| formula | system | method | remark | binding energy Eb of the fluorine 1s level with respect to the vacuum level of the surface without adsorbates (calibrated to one measured line) [eV] |
|---|---|---|---|---|
| surface-hydroxylated m-HfO2(-111) (2.3 OH_t and 2.3 OH_br per nm²) | F atom (bonded to Ta; accepting an H bond from O; one of 3 alike) of intact adsorbed TaF5, areal coverage of 0.76 per square nanometer | r2SCAN ΔSCF on r2SCAN+rVV10 geometries | its lab check passed, but had no case like this; partly dissociated, with a bond stretched by over 18%; a bond of the surface opens | 690.11 |